{"formula": "C7H7IO3", "sg": "P2_1/c, No. 14", "xc": "r2SCAN+rVV10", "energy above the hull (EAH) [meV/atom]": 254, "E_coh [eV/atom]": 4.77, "calculated density [g/cm^3]": 2.38, "SOC-corrected formation energy [eV/atom]": -0.309}